According to r2SCAN + one-dimensional multiphonon theory with HSE06 coupling, P on Si's site next to interstitial H in 4H-SiC (P63mc) (on the hexagonal site of Si, net spin 1 μB at charge +1 and 0 μB at charge 0, in a metastable form at charge 0) (remark: one charge is never the lowest (negative U); other routes probably dominate; such values missed their lab check badly, and real capture can be far faster) has a σ_n (direct multiphonon, 300 K, q = +1) of 7.7e-19 cm² and a direct multiphonon-emission cross section for valence-band hole capture at room temperature, q = 0 of 2.4e-19 cm².

At the HSE level, interstitial C in wurtzite AlN (P63mc) (charge +3, spin 1/2, about C3v symmetry, nucleus: Al with 3 N at 1.83 to 1.85 Å, 3.86 Å from the atom with the most spin, mean of 3 alike) (remark: this charge is never the stable one; a lower, rearranged state exists; the isotropic part lacks core polarization) shows an isotropic component of the aluminum-27 hyperfine interaction of 3.90 MHz and a ²⁷Al anisotropic hyperfine constant b (A∥ = a + 2b) of 0.99 MHz.

At the ωB97X-D3(BJ) level, the reactant complex of the gas-phase reaction MoH2Cp2 + Si(OH)(NH2)3 → MoH2(OSi(NH2)3)Cp + CpH (singlet; second reactant: a molecular model of a silanol on nitride; surface modeled: silicon nitride) shows a r_H–C (bond formed during the reaction) of 2.70 Å and a Mayer bond order for the hydrogen–carbon bond established in the course of the reaction of 0.00.

According to ωB97X-D3(BJ), gaseous C2H5Cl (name: chloroethane) has a zero-point energy correction of 1.828 eV, a lowest harmonic wavenumber ν̃_min of 260 cm⁻¹ and a largest harmonic wavenumber of 3176 cm⁻¹.

At the transition-state theory on ωB97M(2)//PBE0-D3(BJ) level, the gas-phase reaction Si(iBu)4 → SiH(iBu)3 + Me2C=CH2 (remark: not checked against measurements) shows a base-10 logarithm of the high-pressure limiting rate constant (in s⁻¹) at 200 °C of -23.5, a base-10 logarithm of the high-pressure limiting rate constant (in s⁻¹) at 300 °C of -16.9 and a base-10 logarithm of the high-pressure limiting rate constant (in s⁻¹) at 400 °C of -12.2.

At the r2SCAN+rVV10//rev-vdW-DF2 level, the (111) surface of HfSi (Pnma) (outer planes as cut: Hf/Si/Hf/Si at depths of 0.0/0.3/0.4/1.1 Å, axes: 6.9 × 3.8 × 5.2 Å) (remark: not checked against measurements) shows a specific surface energy of 2.61 J/m2.

According to transition-state theory on ωB97M(2)//PBE0-D3(BJ), the gas-phase reaction InCp + HF → InF + CpH (remark: not checked against measurements; the barrier from the reactants' complex may be much higher) has a log10 of the reaction frequency per molecule (s⁻¹) in 100 Pa of co-reactant at 200 °C of -0.2, a log10 of the reaction frequency per molecule (s⁻¹) in 100 Pa of co-reactant at 300 °C of 0.5 and a log10 of the reaction frequency per molecule (s⁻¹) in 100 Pa of co-reactant at 400 °C of 0.9.

At the r²SCAN level, a Ga atom (bonded to 4 O; 3.49 Å from the defect) at interstitial H (charge -1; as H on metal; nearest metals Ga at 1.5 Å, In at 3.0 Å, Ga at 3.2 Å, Ga at 3.4 Å and Ga at 3.5 Å) in low-density amorphous InGaZnO4 (4.75 g/cm³) (remark: not checked against measurements; a learned potential made the glass; usually not the lowest form at this charge; without the cell's charged background, about 0.2 eV higher per unit of positive charge; with the core hole its sign may differ) shows a Ga 1s XPS binding energy shift (initial-state approximation) referenced to the mean of all Ga sites in the defect-free film of -0.14 eV and a change in the atom's initial-state Ga 1s binding energy on introducing the defect of 0.03 eV.

At the ωB97M(2)//PBE0-D3(BJ) level, the gas-phase reaction ZnBr → Zn + Br shows a bond dissociation enthalpy at 298 K of 162.8 kJ/mol.

According to ωB97X-D3(BJ), the gas-phase abstraction reaction of Al(CH3)3 with OH to give Al(CH2)(CH3)2 and H2O has an entropy of the doublet transition state relative to the separated reactants at 298 K and 1 bar of -144.5 J/(mol K) and a ΔZPVE from the separated reactants to the doublet TS of 0.9 kJ/mol.

According to r2SCAN+rVV10, the band of the antisymmetric Si-Cl stretch of Cl bonded to Si (one mode per cell) at the reacting site after the step SiCl2(g) → SiCl2* (at the two atoms of one dimer (bare Ge and bare Ge)) on otherwise H-terminated Si(001)-2×1 (cell area 2.4 nm²) (remark: the product may have lower forms) has a ⟨d⟩ of the stretching bonds of 2.049 Å and an interatomic force constant along the bond axis, from the Cartesian Hessian of 14.9 eV/Å².

According to B2GP-PLYP-D3(BJ)//ωB97X-D3(BJ), the gas-phase dissociative ionization e⁻ + Ru(CO)2(CNMe) → Ru(CO)(CNMe)⁺ + CO + 2 e⁻ (CNMe: methyl isocyanide) (remark: not checked against measurements) has a thermochemical threshold E_th(0 K) of 8.69 eV.

According to r²SCAN, substitutional In on the Ga site at the (111) intrinsic stacking fault in cubic GaN (gallium(III) nitride) (F-43m) (q = 0) (remark: not checked against measurements) has a segregation energy at the site closest to the fault plane (negative = bound) of -0.010 eV, a minimum segregation energy among sites near the fault, negative if attractive of -0.011 eV and a change in fault energy per 1% of sites, estimated for a dilute random solid solution of -0.6 mJ/m².

According to scalar-relativistic MP2, an isolated system of one neutral yttrium atom and one neutral niobium atom (state: lowest found, energy reference: free atoms) (remark: not checked against measurements; far from CCSD(T), as second order isn't enough) has a two-body interaction energy at 1.6 Å separation of 8.872 eV.

At the PBE0-D3(BJ)//ωB97X-D3(BJ) level, the gas-phase ion-pair formation e⁻ + AlH2(NCO) → AlH2⁺ + NCO⁻ + e⁻ (remark: not checked against measurements) shows a thermochemical threshold E_th(0 K) of 9.00 eV.

At the B2GP-PLYP-D3(BJ)//ωB97X-D3(BJ) level, the gas-phase electron-impact dissociative ionization SbCl + e⁻ → Cl⁺ + Sb + 2e⁻ (remark: not checked against measurements) shows a thermochemical threshold E_th(0 K) of 15.96 eV.

According to optB88-vdW//r2SCAN+rVV10, the reaction [S]* + TaCl5 → Cl* + [S]TaCl4* at a full inhibitor layer of butanethiol (bound by BuSH → C4H9* + S* + ½ H2; 2.7 per nm²) on pristine W(110) (1.48 nm² supercell) (remark: not checked against measurements; the separated products may be too high) has an energy of the separated products relative to the separated reactants of 2.96 eV.

At the ωB97M-V//ωB97X-D3(BJ) level, the gas-phase dissociation GaMeBr⁻ → GaMe + Br⁻ (remark: not checked against measurements) shows a dissociation energy (T = 0 K) of 1.02 eV.

At the PBEsol on HSE06 geometries level, Al on La's site in hexagonal La2O3 (P-3m1) (charge -1, spin 1/2, about Cs symmetry, nucleus: La with 7 O at 2.35 to 2.70 Å, 6.81 Å from the atom with the most spin) (remark: the cell is far too small for this state) shows a spin density integrated over the atom's Voronoi cell of 0.005 electrons.

At the r2SCAN+rVV10 level, the reaction GeH4(g) + H* → GeH3* + H2(g) (exchange with a surface group; the molecule's Ge atom gives one of its own H atoms to the leaving group, and takes the surface's) at a surface Si atom on H-covered Si0.5Ge0.5(001)-2×1, strained to the lattice of Si (−2.0%) (2.36 nm² cell) (remark: not checked against measurements; a lower path may exist; one random arrangement of the alloy) shows a ΔE‡ (from the adsorbed state) of 2.08 eV, an E_TS relative to separated reactants of 1.88 eV, a reverse barrier from the adsorbed products of 2.21 eV and an overall activation energy, largest rise from any state to a later one, with desorption included of 2.08 eV.

At the r2SCAN ΔSCF on r2SCAN+rVV10 geometries level, a C atom (bonded to 3 H and Al) of intact adsorbed AlMe2(OiPr) on monoclinic HfO2(-111) hydroxylated to 2.3 bridged and 2.3 terminal OH groups/nm² (adsorbed at a surface density of 0.76 × 10¹⁴ per cm²) (remark: not checked against measurements) shows a C 1s BE shift from the gas-phase DMAI value for C with bonds to 3 H and Al of -1.70 eV, an initial-state part of the C 1s shift (relative to C bonded to 3 H and Al in gaseous AlMe2(OiPr)) of -0.67 eV and a final-state (screening) part of the C 1s shift (relative to C bonded to 3 H and Al in gaseous AlMe2(OiPr)) of -1.03 eV.

According to r²SCAN, a H–Si defect pair (H_i–Si_Ge) in diamond-cubic germanium (at the measured lattice, charge +1, C3v symmetry, local vibrational mode: the 3rd highest of 4, a bend or wag of H across its bonds to Si and Ge, 2-fold degenerate) has a harmonic vibrational frequency shift on substituting ³⁰Si for the defect's ²⁸Si of -0.8 cm⁻¹.

According to r2SCAN with semicore states, an O atom (bonded to 1 In and 2 Ga at 1.85 to 2.09 Å) in a-InGaO (In:Ga = 1:1) (pristine structure from quench run 1) (remark: such values missed their lab check; a learned potential made the glass; the sign means little, as η is near 1) has a ¹⁷O QCC (C_Q) of 2.71 MHz.

At the rev-vdW-DF2 level, Ru(PF3)2* on Al-terminated RuAl(100) (remark: this method missed its lab check) shows a formation energy referenced to solid Ru and gas-phase HF, PH3 and H2 of -5.46 eV.